{"compound": "InGaZnO4 (amorphous, low density, 5.24 g/cm³)", "system": "Zn atom (bonded to 4 O at 1.94 to 2.04 Å), pristine, quenched model 7", "method": "r2SCAN with semicore states", "remark": "such values missed their lab check; a learned potential made the glass", "C_Q (e²qQ/h) of ⁶⁷Zn [MHz]": -8.9}
{"compound": "amorphous indium-zinc oxide (1:3 In:Zn)", "system": "Zn atom (bonded to 3 O and 1 H; to 4 O without the defect; 1.66 Å from the defect) at an O vacancy holding one H (charge +1; as H on metal; the missing O was bonded to 1 In and 3 Zn; nearest metals Zn at 1.7 Å, In at 2.1 Å, Zn at 2.2 Å, Zn at 2.5 Å and Zn at 3.1 Å)", "method": "LAK on r2SCAN geometries", "remark": "such values missed their lab check; a learned potential made the glass", "C_Q (e²qQ/h) of ⁶⁷Zn [MHz]": 15.0}